* AlB2-type TiB2, Ca-for-Ti substitution, 1 in 8: DFT-LDA N(E) within ~0.4 eV of E_F 0.183 states/eV per atom
* CaLa3Y4C16 [I4mm, #107]: DFT (PBEsol) enthalpy of formation -0.14 eV per atom
* (100) LaIrRhSb2 surface [P4/nmm, #129], 4.6 Å film: HLE17 N(E) within ~0.2 eV of E_F 0.608 states/eV per atom
* (010) La5NiTe2 surface [Pbam, #55], 18.8 Å film: HSEsol vacuum work function 2.83 eV
* CaPt4Al6 [P-6m2, #187], neutral antisite Pt on the Ca sublattice, 66-atom cell, from the pure elements: BEEF-vdW (remark: doubtful: it includes the strain energy of another functional's geometry) E_form 2.76 eV
* ZrVRh6 [P4/mmm, #123], neutral antisite Rh on the vanadium sublattice, 32-atom cell: DFT (PBEsol) N(E) within ~0.4 eV of E_F 0.874 states/eV per atom
* WMo2SnS8 [Pm, #6], free-standing 2D crystal, 1 layer: SevenNet-l3i5 (machine-learned potential) (remark: doubtful: it includes the strain energy of another functional's geometry) enthalpy of formation -0.62 eV per atom
* (010) Cd3HgS3Se surface [Cm, #8], 8.4 Å film: HSE06 hybrid DFT VBM depth below vacuum 6.48 eV
* Pt4Cu3Sn [I4/mmm], (100) surface, 4.0 Å film: SevenNet-0 (machine-learned potential) surface energy σ 1.45 J m-2
* Y2ZnAl [Fm-3m, #225], neutral Al vacancy, 32-atom cell, from the pure elements: PET-OMAD-S (machine-learned potential) E_form 1.49 eV
* Y2BiO2 [I4/mmm], Ta substituting for Bi, 1 in 5: PET-OMAD-S (machine-learned potential) substitutional energy 4.59 eV
* Hf2ZrTi3N6 [P3m1, #156]: HSE06 hybrid DFT N(E) within ~0.4 eV of E_F 0.233 states/eV per atom
* Mg3AuAg2 [P4/mmm, #123]: mBEEF N(E) within ~0.2 eV of E_F 0.281 states/eV per atom
* Hf3SnO8 [C2/m, #12], neutral O vacancy (site 2 of 3), 36-atom cell: HSE12 calculated max. energy gap near E_F 3.576 eV, calculated energy of the lowest unoccupied state relative to the highest occupied state 3.576 eV
* B2 CsAu: DFT (PBEsol) calculated max. energy gap near E_F 0.738 eV, calculated energy of the lowest unoccupied state relative to the highest occupied state 0.738 eV [expt.: optical gap = 2.6 eV (CsCl type, 298 K)]
* Cu2O [Pn-3m], Ru substituting for Cu, 1 in 16: r²SCAN+rVV10 (remark: doubtful: it includes the strain energy of another functional's geometry) substitutional energy 1.93 eV
* MnRh2In [P4/mmm, #123], Pb-for-In substitution, under -1% of biaxial strain in the (001) plane, 1 in 8: r2SCAN meta-GGA N(E) within ~0.4 eV of E_F 0.423 states/eV per atom, spin polarization P close to the Fermi level 51.04 %, net μ_spin per cell 37.4 Bohr magnetons, maximum spin magnetic moment on a single atom 4.010 Bohr magnetons
* Co4Ni [I4/m], (110) surface, 3.9 Å film: PET-OMat-S (machine-learned potential) surface energy σ 2.68 J m-2
* CdSnPAs [I212121, #24], Sb-for-As substitution, 1 in 8: r2SCAN meta-GGA substitutional energy 0.47 eV
* CoAg2Ni6Cu6 [Fmm2, #42]: r2SCAN meta-GGA N(E) within ~0.4 eV of E_F 0.703 states/eV per atom, spin polarization P close to the Fermi level -57.43 %, maximum spin magnetic moment on a single atom 1.992 Bohr magnetons, energy of mixing ΔE_mix (reference states: CoNi2Cu2 and AgNi2Cu2, both in space group I4mm) 30.14 meV/atom
* Mg2AlGaTe2Se3 [C2/m, #12]: r²SCAN+D3(BJ) energy of mixing ΔE_mix (reference states: Mg2Ga2Te2Se3 and Mg2Al2Te2Se3, both in space group P-3m1) -0.172 meV/atom
* W3Mo4 [C2/m], (110) surface, 12.9 Å film: r2SCAN meta-GGA vacuum work function 4.36 eV
* Ca2CoC2N2 [C2/c, #15]: PBEsol+DMFT largest screened d-shell local moment in the paramagnetic phase 0.114 Bohr magnetons, maximum equal-time d-shell moment 1.311 Bohr magnetons
* MgTi2Ir2, (101)-cut slab, about 11 Å thick (on the ordered crystal's own axes), with Rh for the outermost Ir: r2SCAN meta-GGA N(E) within ~0.2 eV of E_F 0.678 states/eV per atom